Calculated properties

With r2SCAN+SOC, we obtain for the calcium lanthanum selenide CaLaSe₂ [P4/mmm] a calculated band gap E_g of 0.00 eV.